According to r²SCAN+rVV10, the reaction Cl* + H* → HCl(g) (recombinative desorption) at neighbouring atoms of two dimers in one row (Si-Cl and Si-H) on otherwise H-covered Si(001)-2×1, calculated in a cell of four dimers (cell cross-section 1.18 nm² parallel to the surface) (remark: this method missed its lab check on barriers; a lower path may exist; the saddle may be that of another motion) has an activation energy of 3.13 eV, an E_b,rev referenced to the adsorbed products of 0.02 eV and an overall reaction barrier, maximum energy rise from any state to a subsequent state, including product desorption of 3.16 eV.
According to ωB97M-V/SMD//B3LYP-D4, aqueous Si–N cleavage of the Si(NH2)2F-NHSiH3 cluster model of SiN_x with water as the reactant and H3PO4 as the promoter (with 3 extra explicit water molecules and 1 M etchant, via an associative route) (remark: this method missed its lab check; probably overstates the barrier, as another protonated group would leave first; ωB97M-V's Si-N barriers are far below those from measured etch rates) has a Δ‡G at 25 °C (greatest increase from the reactants or any preceding local minimum, counting those off the path) of 89.9 kJ/mol and a log10 of the reaction rate per bond in 1/s from the Eyring equation at 25 °C with 1 M etchant of -3.0.
At the r²SCAN + defect scattering theory level, a phosphorus-for-silicon substitution in orthorhombic TiSi2 (Fddd, #70) (a shortest, b intermediate, c longest) (remark: not checked against measurements) shows an average residual resistivity per at.% over crystal directions, dilute limit of 1.62 μΩ cm per at.%, an a-axis residual resistivity per atomic percent in the dilute limit of 1.50 μΩ cm per at.%, a Δρ_0,b/c in the dilute limit of 1.81 μΩ cm per at.% and a specific residual resistivity along the c axis (dilute limit) of 1.56 μΩ cm per at.%.
At the ωB97M-V//ωB97X-D3(BJ) level, anion dissociation (MoF4Cl2⁻ → MoF4Cl⁻ + Cl, gas phase) (remark: not checked against measurements) shows a dissociation energy at 0 K of 2.64 eV.